Simulation summary

LiBr, (001) film, about 14 Å thick, with Ag for the outermost Li; HSE06@PBE; ionization energy 5.75 eV